Q: What does transition-state theory on HSE06-D3(BJ)//r2SCAN+rVV10 give for (1-ethyl-1,4-cyclohexadiene)(ethylbenzene)ruthenium adsorbed on a full inhibitor layer of butylphosphonic acid (bound by BuPO3H2 + OH* → PC4H10O3* + H2O; 0.7 per nm²) on methyl-terminated amorphous SiO₂ with residual OH (2.8 Si-CH₃ and 1.4 OH per nm²), a model of SiOCH (1.45 nm² cell) (remark: not checked against measurements; one patch of a glass that a learned potential made; the slab may have a lower form; with estimated vibrations)?
A: The Arrhenius activation energy of molecular desorption (250 °C) is 0.92 eV, the log10 of the rate constant of molecular desorption in s⁻¹ (150 °C) is 8.1, the log10 of the rate constant of molecular desorption in s⁻¹ (250 °C) is 10.3 and the log10 of the rate constant of molecular desorption in s⁻¹ (350 °C) is 11.7.

Task: estimate the transition-state theory on optB88-vdW//r2SCAN+rVV10 result for AlCl3 adsorbed on a full inhibitor layer of (dimethylamino)trimethylsilane (bound by SiMe3(NMe2) → SiC5H14N* + ½ H2; 2.0 per nm²), less one molecule per cell, on pristine W(110) (1.48 nm² cell) (remark: not checked against measurements; with estimated vibrations).
Answer: Arrhenius activation energy of molecular desorption (250 °C) 2.80 eV, log10 of the rate constant of molecular desorption in s⁻¹ (150 °C) -16.7, log10 of the rate constant of molecular desorption in s⁻¹ (250 °C) -10.3 and log10 of the rate constant of molecular desorption in s⁻¹ (350 °C) -6.0

Task: estimate the transition-state theory on HSE06-D3(BJ)//r2SCAN+rVV10 result for Mo(CO)6 adsorbed on a full inhibitor layer of (dimethylamino)dimethyl(octyl)silane (bound by SiMe2(nOct)(NMe2) + H* → SiC10H23* + C2H7N; 2.7 per nm²) on amorphous Al2O3 with 7.2 OH per nm² (1.11 nm² cell) (remark: not checked against measurements; one patch of a glass that a learned potential made; the slab has a lower form; with estimated vibrations).
Answer: Arrhenius activation energy of molecular desorption (250 °C) 0.72 eV, log10 of the rate constant of molecular desorption in s⁻¹ (150 °C) 7.8, log10 of the rate constant of molecular desorption in s⁻¹ (250 °C) 9.5 and log10 of the rate constant of molecular desorption in s⁻¹ (350 °C) 10.6

Q: What does transition-state theory on r2SCAN+rVV10 give for tricarbonyl(cycloheptatriene)molybdenum adsorbed on a full inhibitor layer of pyridine (bound by pyridine → C5H4N* + ½ H2; 4.6 per nm²) on pristine Mo(110) (1.54 nm² cell) (remark: not checked against measurements; with estimated vibrations)?
A: The Arrhenius activation energy of molecular desorption (250 °C) is 0.52 eV, the log10 of the prefactor of molecular desorption in s⁻¹ (250 °C) is 17.9, the log10 of the rate constant of molecular desorption in s⁻¹ (150 °C) is 11.7 and the log10 of the rate constant of molecular desorption in s⁻¹ (250 °C) is 12.9.